Calculated properties

CaB2O(OH)6·2H2O [P-1]
functional: r2SCAN+rVV10
C11: 118 GPa
C12: 26.5 GPa
C13: 24.8 GPa
C22: 93.5 GPa
C23: 31.1 GPa
C33: 86.3 GPa